Calculated properties

| Crystal | Space group | Case | Theory | Remark | net magnetic moment μ [Bohr magnetons per atom] |
|---|---|---|---|---|---|
| Cu3Co3C2 | R32 | - | DFT-PBEsol | - | 0.1 |
| VHf2S2Se4 | P-3m1 | -1.6% uniaxial strain along [0001] | v2-sregTM | - | 0.1 |
| VSc3O6 | R3 | - | DFT-r2SCAN | - | 0.2 |
| VSeS | Pm | on the lattice of TaSeS | BEEF-vdW | - | 0.3 |
| RhNiF6 | P-31c | - | DFT-r2SCAN | - | 0.4 |
| Sn2Fe5Si | Cmmm | - | DFT-PBEsol | not the ground state | 0.2 |
| CoMnCaBaO5 | I4/mmm | +2% uniaxial strain along [001], other dimensions held | DFT-r2SCAN | - | 0.8 |
| Co6Pd | C2/m | - | r2SCAN-L | - | 1.5 |